## Mo<sub>2</sub>NiP<sub>3</sub> in C2/m, monoclinic
r2SCAN meta-GGA results
V/N: 14.0 Å3/atom

## ZnAu<sub>2</sub>(SO<sub>4</sub>)<sub>4</sub> in Fdd2, orthorhombic
r2SCAN meta-GGA results
V/N: 13.7 Å3/atom

## Sr4Pd2Cu in Cm
r2SCAN meta-GGA results
V/N: 31.6 Å3/atom

## TlInCr<sub>2</sub>O<sub>8</sub> in C2/m, monoclinic
r2SCAN meta-GGA results
V/N: 16.5 Å3/atom

## Sc<sub>4</sub>Mg<sub>3</sub>Ru in P4/mmm, tetragonal
r2SCAN meta-GGA results
V/N: 21.8 Å3/atom

## FeIr<sub>3</sub>Zn<sub>2</sub> in Cmmm, orthorhombic
r2SCAN meta-GGA results
V/N: 13.5 Å3/atom

## V4W3Fe in P4/mmm
r2SCAN meta-GGA results
V/N: 14.0 Å3/atom

## Cs₂CaPaSe₄ in P2/m, #10
r2SCAN+rVV10 results
V/N: 33.4 Å3/atom

## Fe<sub>7</sub>GaAl<sub>4</sub> in P-3m1, trigonal
r2SCAN meta-GGA results
V/N: 12.6 Å3/atom

## Y<sub>2</sub>RuGe in P2<sub>1</sub>/m, monoclinic
r2SCAN meta-GGA results
V/N: 22.3 Å3/atom

## Sr<sub>3</sub>P<sub>2</sub> in Ia-3, cubic
r2SCAN+rVV10 results
V/N: 35.7 Å3/atom

## LaY<sub>2</sub>ScS<sub>4</sub> in P2/m, monoclinic
r2SCAN meta-GGA results
V/N: 21.5 Å3/atom